Computed values

| compound | symmetry | theory | result |
|---|---|---|---|
| orthorhombic Ag1 Au1 Ca1 Sr1 | Amm2 | r2SCAN meta-GGA | electrons per atom (filled shells, Ag 4d) 9.9; band centre from the Fermi level (filled shells, Ag 4d) -5.22 eV; electrons per atom (filled shells, Au 5d) 9.9; band centre from the Fermi level (filled shells, Au 5d) -4.66 eV |
| triclinic C$_{9}$H$_{8}$ClNO$_{3}$ | P-1 | r2SCAN+rVV10 | electrons per atom (filled shells, C 2p) 2.7; band centre from the valence band top (filled shells, C 2p) -4.95 eV; electrons per atom (filled shells, H 1s) 0.6; band centre from the valence band top (filled shells, H 1s) -5.87 eV; electrons per atom (filled shells, O 2p) 4.5; band centre from the valence band top (filled shells, O 2p) -4.85 eV |